crystal	symmetry	method	computed bandgap energy [eV]
hafnium palladium hydride Hf2PdH2	No. 139	LDA	0.0